Mo$_2$Nb$_4$Ta$_3$ (space group P$\bar{3}$m1), at 8 GPa
functional: DFT-HSE06
calculated band gap: 0.00 eV

Sr2ScIn3O8 (space group R-3m)
functional: evGW0@r2SCAN
calculated band gap: 3.83 eV

CaO (space group P6$_3$/mmc)
functional: MS0
hole mass (harmonic mean over directions): 0.887 m_e
median energy of the optical transitions: 9.143 eV

Rb4CuAgP2 (space group C2/m), C2/m order with 33% unlike pairs
functional: vdW-DF2
remark: doubtful: it includes the strain energy of another functional's geometry
energy relative to the C2/m order with 100% unlike pairs: 1.348 meV/atom

GePb$_7$Sn$_8$ (space group P$\bar{4}$)
functional: mBEEF
density of states within about 0.4 eV of the Fermi level: 0.192 states/eV per atom

C$_3$Ta$_3$TiW$_2$ (space group P3m1)
functional: DFT-r2SCAN
density: 13.94 g/cm³
mean distance to the nearest neighbour: 2.152 Å
lattice constant a: 3.077 Å
lattice constant c: 14.45 Å
mean distance from the Ti site to its 3 nearest neighbours: 2.137 Å

Ba$_3$Bi$_2$O$_7$ (space group I4/mmm)
functional: DFT-r2SCAN
volume: 17.7 Å³/atom

Cu$_2$NaS$_4$V (space group P$\bar{4}$2m)
functional: DFT-HSE06
density: 2.693 g/cm³
mean distance to the nearest neighbour: 2.281 Å
lattice constant a: 5.439 Å
lattice constant c: 6.861 Å
mean distance from the S site to its 3 nearest neighbours: 2.259 Å